DD-r2SCAN run on alpha-quartz SiO₂ (space group P3₂21), substitutional Se on the O site (SeO), net spin 1 μB at charge -1 and 0 μB at charge -2, in a metastable form at charge -1 (remark: one charge is never the lowest (negative U)) finished: (-/2-) double acceptor level above the valence band = 7.11 eV, (-/2-) double acceptor level below the conduction band = 3.47 eV
a collision-limit estimate on r2SCAN-D4//PBE0-D3(BJ) run on the gas-phase reaction SnMe3(OSiH3) → SnMe3 + OSiH3 (remark: not checked against measurements) finished: log10 of the upper-bound first-order rate constant (s⁻¹) in the high-pressure limit at 200 °C = -26.6, log10 of the upper-bound first-order rate constant (s⁻¹) in the high-pressure limit at 300 °C = -18.8, log10 of the upper-bound first-order rate constant (s⁻¹) in the high-pressure limit at 400 °C = -13.3
GGA-PBEsol run on Ta (space group Im-3m), under a constant hydrostatic tension of 2 GPa, in shear on (112) along [-1-11], other stresses relaxed, stress and strain counted from the hydrostatic state (remark: past the first instability in r2SCAN) finished: true shear stress at a shear strain of 17.5% = 6.63 GPa, true shear stress at a shear strain of 19.6% = 6.73 GPa, true shear stress at a shear strain of 21% = 6.70 GPa, true shear stress at a shear strain of 22.8% = 6.50 GPa, true shear stress at a shear strain of 24.5% = 6.01 GPa
r²SCAN run on yttrium-doped wurtzite AlN (16.7% of cation sites), (0001) film at -3% biaxial strain, one quasi-random Al40Y8N48 cell, single domain (remark: not checked against measurements) finished: C11 = 349 GPa, C12 = 167 GPa, C13 = 125 GPa, C33 = 351 GPa, C44 = 79 GPa